Simulation summary

* NbO (Pm-3m), [111] axis strained uniaxially by +0.75%: SCAN N(E) within ~0.2 eV of E_F 0.331 states/eV per atom
* PdTiGeSi (Pmn2₁): r2SCAN N(E) within ~0.2 eV of E_F 0.305 states/eV per atom
* HfNb2WC3 (R3m), at 1.5 GPa: r2SCAN N(E) within ~0.2 eV of E_F 0.348 states/eV per atom
* NbS (P-6m2), ε_biax = +2.25% in the (0001) plane, all other strains zero: WC N(E) within ~0.2 eV of E_F 0.679 states/eV per atom, average Fermi velocity 5.231 10⁵ m/s
* MgTaIr2 (Fm-3m): N12 N(E) within ~0.2 eV of E_F 0.904 states/eV per atom, average Fermi velocity 3.110 10⁵ m/s
* TaTi5Fe2 (P-4m2): HSE06 N(E) within ~0.2 eV of E_F 0.848 states/eV per atom
* InGa2 (I4/mmm): r2SCAN+SOC N(E) within ~0.2 eV of E_F 0.398 states/eV per atom, average Fermi velocity 14.00 10⁵ m/s
* infinite-layer SrCuO2 (P4/mmm), -3.6% biaxial strain in the (100) plane, other dimensions held: PBEsol N(E) within ~0.2 eV of E_F 0.170 states/eV per atom, average Fermi velocity 6.921 10⁵ m/s, E(ε) − E(0) 32.12 meV per atom, average of the two in-plane principal stresses (tension taken as positive) -12.21 GPa
* Co3Si (P63/mmc), +2% uniaxial strain along [0001]: BEEF-vdW N(E) within ~0.2 eV of E_F 1.168 states/eV per atom, E(ε) − E(0) 4.956 meV per atom, σ_uniaxial (tensile > 0) 7.673 GPa
* MoCs₂Cl₄IBr (I4mm): vdW-DF-C09 N(E) within ~0.2 eV of E_F 0.721 states/eV per atom, DOS spin polarization near E_F 100 %, max. atomic spin moment m_s 1.614 Bohr magnetons
* Al₂Co₂Ir₂CuHf (P-4m2), ε_biax = +3% in the (001) plane: vdW-DF3-opt2 N(E) within ~0.2 eV of E_F 0.422 states/eV per atom
* Co₃Mo₂ (R-3m): r2SCAN N(E) within ~0.2 eV of E_F 0.813 states/eV per atom, DOS spin polarization near E_F -20.87 %, max. atomic spin moment m_s 1.853 Bohr magnetons
* RuCoP₂ (P2₁/m): SCAN+rVV10 N(E) within ~0.2 eV of E_F 0.284 states/eV per atom
* SnPd₃ (Fm-3m), keeping the Cu₃Sn lattice: PBEsol N(E) within ~0.2 eV of E_F 0.364 states/eV per atom, average Fermi velocity 9.287 10⁵ m/s
* In₃Co₂Mn (P4/mmm): AM05 N(E) within ~0.2 eV of E_F 0.620 states/eV per atom, DOS spin polarization near E_F -20.13 %, max. atomic spin moment m_s 2.987 Bohr magnetons
* Sn₃Cu₂In₂ (I4/mmm), keeping the In₂Au₂Sn₃ lattice: MS1 N(E) within ~0.2 eV of E_F 0.420 states/eV per atom
* GaInSc₄C₂ (R-3m): r2SCAN N(E) within ~0.2 eV of E_F 0.432 states/eV per atom
* Au₄SrSb₄ (I4/m), keeping the SrAu₄Bi₄ lattice: SOGGA N(E) within ~0.2 eV of E_F 0.387 states/eV per atom
* Y₃ScGeBiS₂ (Pm): MS-PBEl N(E) within ~0.2 eV of E_F 0.274 states/eV per atom
* TiTaRe3 (Fmm2), at 10 GPa: MVS N(E) within ~0.2 eV of E_F 0.495 states/eV per atom
* HfZrW2Si2 (Amm2): HSE06 N(E) within ~0.2 eV of E_F 0.329 states/eV per atom
* Y2Mn2Ga2B (C2/m), +0.5% biaxial strain in the (100) plane: r2SCAN+SOC N(E) within ~0.2 eV of E_F 0.586 states/eV per atom
* Mo₃W (P2/m), uniaxial strain ∥ [001]: +1.5%, transverse dimensions constant: WC N(E) within ~0.2 eV of E_F 0.603 states/eV per atom, average Fermi velocity 6.893 10⁵ m/s
* LuMn2Sn2 (I4/mmm): PBEsol+U (remark: not the ground state) N(E) within ~0.2 eV of E_F 1.030 states/eV per atom, max. atomic spin moment m_s 3.043 Bohr magnetons
* Cr₇V (P4/mmm): OFR2 N(E) within ~0.2 eV of E_F 0.547 states/eV per atom
* MoTiHf₄ (Amm2), P = 4 GPa: HSE06 N(E) within ~0.2 eV of E_F 0.742 states/eV per atom
* Mn3Si2 (R-3m): PBEsol N(E) within ~0.2 eV of E_F 0.935 states/eV per atom, DOS spin polarization near E_F 60.94 %, max. atomic spin moment m_s 1.000 Bohr magnetons, magnetocrystalline anisotropy energy E_MCA (positive favors an easy axis) -0.045 meV per atom, MAE per unit volume (positive for easy-axis anisotropy) -0.585 MJ/m³, element-resolved orbital moment for the most magnetic element 0.011 Bohr magnetons
* VTaSSe₃ (P3m1), keeping the TaSnSSe₃ lattice: r2SCAN+rVV10 N(E) within ~0.2 eV of E_F 0.671 states/eV per atom, DOS spin polarization near E_F 43.04 %, max. atomic spin moment m_s 1.493 Bohr magnetons
* L10 CuAu (P4/mmm), [110] axis strained uniaxially by +1.6%: WC N(E) within ~0.2 eV of E_F 0.304 states/eV per atom, E(ε) − E(0) 0.910 meV per atom, σ_uniaxial (tensile > 0) 0.583 GPa
* Ca2MgNi4Al3 (P-4m2), on the lattice of Ca2MgPt4Al3: r2SCAN N(E) within ~0.2 eV of E_F 0.605 states/eV per atom
* Hf₂S (P6₃/mmc), [1-100] axis strained uniaxially by -1.6%: PBEsol (remark: doubtful) N(E) within ~0.2 eV of E_F 0.474 states/eV per atom
* CoPt7 (I4/mmm), +1.6% biaxial strain in the (001) plane: SOGGA N(E) within ~0.2 eV of E_F 1.387 states/eV per atom, DOS spin polarization near E_F -24.15 %, max. atomic spin moment m_s 2.038 Bohr magnetons, E(ε) − E(0) 7.671 meV per atom, average of the two in-plane principal stresses (tension taken as positive) 5.195 GPa